First-principles data

DFT (PBEsol) run on AlIn₂N₃ in Imm2, No. 44 finished: effective mass of electrons = 0.09 m₀
PBE+rVV10L run on PbSnBr₄ in P2/m, No. 10 finished: directionally averaged hole effective mass (harmonic mean) = 0.940 m₀
SevenNet-0 (machine-learned potential) run on CuAuLi in Imma, No. 74 finished: mean atomic volume = 16.7 A^3/atom
PBE+D3(BJ) run on MgGePBi in R3m, No. 160 finished: mean Fermi velocity ⟨v_F⟩ = 7.603 10⁵ m/s
MACE-MPA-0 (machine-learned potential) run on NiFe₂B₃ in Cmcm, No. 63 finished: formation enthalpy = -0.31 eV atom⁻¹
r2SCAN meta-GGA run on SnCu₂S₃ in Cc, No. 9, biaxially strained by +1.6% in the (100) plane finished: strain energy = 4.108 meV per atom, average in-plane stress (σ_xx + σ_yy)/2 (tensile > 0) = 2.185 GPa
DFT (PBE) run on Nb₃TaTi₂N₆ in Cm, No. 8, biaxially strained by -2.4% in the (100) plane finished: longest Ta–neighbour distance in the first coordination sphere = 2.173 angstrom, (100) out-of-plane strain = 1.040 %
DFT (PBE) run on NaSb in P2₁/c, No. 14, +1.5% strain applied along the [100] axis finished: effective mass of electrons = 0.24 m₀
DFT (PBEsol) run on Ga₂YLaO₆ in P4/mmm, No. 123 finished: effective mass of electrons = 0.52 m₀
DFT (PBE) run on WMoO6 in P4/mmm, at 4 GPa (remark: doubtful) finished: DOS near E_F (about ±0.2 eV) = 0.061 states/eV per atom
PBE+D3(BJ) run on chair graphane (CH), under +3% shear between [112̄0] and [11̄00] finished: ε(0) = 3.5
DFT-LDA run on AlGa₂AsSb₂ in P3m1, No. 156 finished: formation enthalpy = -0.20 eV atom⁻¹